Calculated properties

When monoclinic Sr2RhF8(010) surface [C2/m, monoclinic] (terminated by 2 F over Sr2RhF4, from the bulk band edges) is calculated with HSE06, the ionization potential is 8.70 eV.